* MoSe2 (2H polytype, P63/mmc) containing 5.0×10²⁰ V atoms per cm³ on 3.12% of its Mo lattice sites, bulk layered host at its undoped r2SCAN+rVV10 lattice constants, regularly spaced neutral dopants, without spin-orbit effects: TASK on r2SCAN+rVV10 geometries (remark: the same calculation in HSE06 missed its lab check; the sampled k-points may miss some valleys) Drude effective mass of the pure host with as many valence-band holes on a homogeneous negative background 0.950 m_e, unscreened Drude plasma frequency of the pure host with equivalent jellium-compensated hole doping 0.856 eV
* Er-doped polar orthorhombic ZrO2 (Pca2₁) with Er on 6.25% of cation sites and charge-compensating vacancies on 1.56% of O sites, zero external stress, one special quasi-random Zr30Er2O63 cell, domain-wall-free switching with interchange of the spacer and polar layers: r2SCAN+rVV10 (remark: not checked against measurements) polarization switching barrier 33.1 meV per formula unit, end-point energy difference of the switching path (final minus initial) at fixed dopant arrangement 15.2 meV per formula unit, P_s = ΔP/2 along the c axis 47.8 μC/cm²
* GaN in the flat-layer P6_3/mmc-type hexagonal structure (planarity imposed), 58.3% of cation sites occupied by Sc, cell and ions relaxed to zero stress, single Sc28Ga20N48 SQS cell: PBEsol (remark: the same calculation in HSE06 missed its lab check) calculated energy band gap (counting any defect levels) 1.29 eV
* SiHF2 on Si-terminated tetragonal MoSi2(112): RPBE//rev-vdW-DF2 (remark: the same calculation in rev-vdW-DF2 missed its lab check; some starts fell apart, so it may be short-lived) formation energy relative to HF(g), SiH4(g) and H2(g) -2.68 eV
* YCu4In (F-43m), r2SCAN structure: r2SCAN with spin–orbit coupling (remark: its Fermi surface is small, so slight doping could change this greatly) ρ₀λ figure of merit in the constant-mean-free-path approximation 260 ×10⁻¹⁶ Ω m²
* beta-Ga2O3 (C2/m), vacancy of Ga, on the Ga site with 4 O neighbours at a mean 1.84 Å, net spin 2 μB at charge -1 and 1 μB at charge -2, in a metastable form at charge -2: DD-r2SCAN (remark: one charge is never the lowest (negative U); from an extrapolated curve; such barriers missed their lab check, and real ones can be far lower) electron capture barrier E_b (classical, CCD, initial charge state q = -1) 0.24 eV
* Ti2N (P42/mnm), interstitial W: PBEsol on r2SCAN geometries (remark: not checked against measurements; it pushes an atom of Ti off its site) solution energy of W relative to bulk W 6.04 eV
* hydroxylated α-Al2O3(0001), with 15.3 bridging OH per nm², band of the O-H stretch of OH bonded to two Al (the lower in wavenumber of 2 such; one mode per cell) at the reacting site before the step O-H* + SiMe3(NMe2) → O-SiMe3* + HNMe2, 1.4 nm² cell: PBEsol average length of the bonds undergoing the stretching vibration 0.973 Å